Computed values

According to HSE06, a neutral Zr interstitial (Zr_i) in HfZrTi2O8 [Pmm2, #25] (supercell of 24 atoms) has a theoretical width of the largest electronic gap close to E_F of 2.684 eV and a theoretical ε(lowest unoccupied) − ε(highest occupied) of 0.000 eV.

According to GGA-PBEsol, the (110) surface of RuCoAl2 [P4/mmm] (10.3 Å film) has a mean nearest-neighbour distance of 2.468 Å, a slab thickness d between the centres of the outermost atoms of 8.304 Å and a minimum atomic pair distance r_min of 2.388 Å.